HSE06 gives Cd2SSe (P3m1) (-1.5% biaxial strain in the (11-20) plane) a computed direct gap Eg,dir of 1.459 eV.